{"compound": "reaction Ru(PhEt)* + O* → Ru* + cyclo[C(CH2CH3)CH(O)CHCHCHCH]* on Ru(10-15)", "system": "PhEt: ethylbenzene", "method": "RPBE//rev-vdW-DF2", "remark": "the barrier may be too low, as DFT didn't follow the whole path; a much lower path may exist; only an estimate, as no saddle converged", "activation barrier from the separately adsorbed reactants [eV]": 2.61}
{"compound": "the reaction MoO2Cl2* + H* → MoO2Cl* + HCl* on Mo(110) precovered with 5.3 H per nm²", "system": "1.12 nm² cell", "method": "RPBE//rev-vdW-DF2", "remark": "it may split as it lands; only an estimate, as no saddle converged", "activation barrier from the separately adsorbed reactants [eV]": 2.79}